r²SCAN with semicore states gives a Zn atom (bonded to 5 O at 1.96 to 2.27 Å) in low-density amorphous structure of InGaZnO4 at 5.24 grams per cubic centimetre (no defects, quench #1) (remark: such values missed their lab check; a learned potential made the glass) a C_Q(⁶⁷Zn) of -11.2 MHz. LAK on r²SCAN geometries predicts that a Zn atom (bonded to 4 O at 1.91 to 2.03 Å) (the 3rd highest in coupling of 3 such) in amorphous In-Zn oxide (In:Zn = 1:1) (defect-free, quenched sample 1) (remark: such values missed their lab check; a learned potential made the glass) has a C_Q(⁶⁷Zn) of -18.4 MHz. HSE06 on r²SCAN geometries gives a Zn atom (bonded to 4 O at 1.94 to 2.04 Å) in amorphous Ga-Zn oxide (Ga:Zn = 1:5) (defect-free, quenched sample 1) (remark: such values missed their lab check; a learned potential made the glass) a C_Q(⁶⁷Zn) of 13.3 MHz. LAK on r²SCAN geometries predicts that a Zn atom (neighbours O at 1.98, 2.07 and 2.14 Å; H at 1.86 Å; nearest metal Ga at 2.50 Å; 1.41 Å from the defect) at an O vacancy holding one H (charge -1; as H on metal; the missing O was bonded to 1 In, 1 Ga and 2 Zn; nearest metals Zn at 1.4 Å, Ga at 1.6 Å, Zn at 2.3 Å, In at 2.4 Å and Ga at 3.4 Å) in In-Ga-Zn oxide (amorphous, 1:3:2 metal atomic ratio) (remark: such values missed their lab check; a learned potential made the glass; it may ionize in a larger cell; metals trap two of the electrons, and in HSE06 such forms are almost never as stable as charge +1; the sign means little, as η is near 1) has a C_Q(⁶⁷Zn) of 11.7 MHz and an electric field gradient asymmetry parameter of 0.96. LAK on r²SCAN geometries predicts that a Zn atom (bonded to 4 O; 3.66 Å from the defect) at an O vacancy holding one H (charge +1; as H on metal; the missing O was bonded to 1 Ga and 2 Zn; nearest metals Zn at 1.9 Å, Ga at 1.9 Å, Zn at 2.3 Å, Zn at 3.5 Å and In at 3.6 Å) in In-Ga-Zn oxide (amorphous, 1:1:4 metal atomic ratio) (remark: such values missed their lab check; a learned potential made the glass) has a C_Q(⁶⁷Zn) of -12.7 MHz. r2SCAN meta-GGA predicts that a Zn atom (bonded to 4 O at 1.92 to 2.13 Å) in amorphous Ga-Zn-O with Ga:Zn = 1:2 (no defects, quench #1) (remark: such values missed their lab check; a learned potential made the glass) has a C_Q(⁶⁷Zn) of 23.4 MHz and an electric field gradient asymmetry parameter of 0.69. r2SCAN meta-GGA predicts that a Zn atom (bonded to 3 O and 1 H; to 5 O without the defect; 1.67 Å from the defect) at an O vacancy holding one H (charge +1; as H on metal; the missing O was bonded to 1 Ga and 2 Zn; nearest metals Zn at 1.7 Å, Zn at 1.8 Å, Ga at 2.6 Å, Zn at 3.1 Å and Ga at 3.2 Å) in In-Ga-Zn oxide (amorphous, 1:1:2 metal atomic ratio) (remark: such values missed their lab check; a learned potential made the glass) has a C_Q(⁶⁷Zn) of 15.3 MHz and an electric field gradient asymmetry parameter of 0.31. r2SCAN meta-GGA gives a Zn atom (bonded to 4 O; 2.59 Å from the defect) at interstitial H (charge -1; as a hydroxyl; nearest metals Ga at 2.4 Å, Zn at 2.5 Å, Zn at 2.6 Å, Zn at 2.7 Å and Ga at 2.9 Å) in In-Ga-Zn oxide (amorphous, 1:3:6 metal atomic ratio) (remark: such values missed their lab check; a learned potential made the glass; metals trap two of the electrons, and in HSE06 such forms are almost never as stable as charge +1; includes a lasting rearrangement of the glass) a C_Q(⁶⁷Zn) of 17.5 MHz and an electric field gradient asymmetry parameter of 0.76. r2SCAN meta-GGA gives a Zn atom (bonded to 4 O at 1.91 to 2.02 Å) in amorphous Ga-Zn-O with Ga:Zn = 1:1 (no defects, quench #2) (remark: such values missed their lab check; a learned potential made the glass) a C_Q(⁶⁷Zn) of 20.7 MHz and an electric field gradient asymmetry parameter of 0.49. r2SCAN meta-GGA predicts that a Zn atom (bonded to 4 O; 3.69 Å from the defect) at an O vacancy holding one H (charge -1; as H on metal; the missing O was bonded to 1 In, 1 Ga and 1 Zn; nearest metals Ga at 1.8 Å, Zn at 2.1 Å, In at 2.7 Å, In at 3.0 Å and Zn at 3.0 Å) in In-Ga-Zn oxide (amorphous, 5:1:6 metal atomic ratio) (remark: such values missed their lab check; a learned potential made the glass; it may ionize in a larger cell; metals trap two of the electrons, and in HSE06 such forms are almost never as stable as charge +1; includes a lasting rearrangement of the glass) has a C_Q(⁶⁷Zn) of 37.5 MHz and an electric field gradient asymmetry parameter of 0.47. r2SCAN meta-GGA predicts that a Zn atom (bonded to 4 O; 3.77 Å from the defect) at interstitial H (charge -1; as H on metal; nearest metals Zn at 1.8 Å, In at 1.9 Å, Zn at 2.8 Å, Ga at 3.0 Å and Zn at 3.2 Å) in In-Ga-Zn oxide (amorphous, 1:2:1 metal atomic ratio) (remark: such values missed their lab check; a learned potential made the glass; usually not the lowest form at this charge; includes a lasting rearrangement of the glass) has a C_Q(⁶⁷Zn) of -13.4 MHz and an electric field gradient asymmetry parameter of 0.34. LAK on r²SCAN geometries predicts that a Zn atom (bonded to 4 O; 3.10 Å from the defect) at interstitial H (charge -1; as a hydroxyl; nearest metals Zn at 2.4 Å, In at 2.5 Å, In at 2.6 Å, In at 2.9 Å and In at 3.1 Å) in amorphous In-Ga-Zn oxide (In:Ga:Zn = 5:1:3) (remark: such values missed their lab check; a learned potential made the glass; it may ionize in a larger cell; metals trap two of the electrons, and in HSE06 such forms are almost never as stable as charge +1; includes a lasting rearrangement of the glass) has a C_Q(⁶⁷Zn) of -21.5 MHz.